crystal	case	method	remark	lowest-energy charge state with the Fermi level at the Si$_{0.5}$Ge$_{0.5}$ valence band edge [e]	charge state with the lowest formation energy for E$_F$ at the CBM of Si$_{0.5}$Ge$_{0.5}$ [e]
Ge vacancy with added 3 H near the interface of pseudomorphic Si0.5Ge0.5 on Si(001)	Si$_{0.5}$Ge$_{0.5}$ side of interface 1, d = 3.5 Å	HSE06	one site in one model; shallow levels aren't counted	0.00	-1